{"compound": "trigonal Al3SbAs2", "space_group": "P3m1, no. 156", "method": "HSE06@PBE", "calculated smallest direct gap [eV]": 1.238}